Computed values

| Formula | Case | Theory | Remark | Most negative segregation energy among the sites, from the most stable site in bulk Rh (negative = attractive) [eV] |
|---|---|---|---|---|
| C solute at the fcc Rh Σ7 (321)[-111] STGB | solute coverage of 1.23 nm⁻² | DFT-r2SCAN | this method missed its lab check | -0.45 |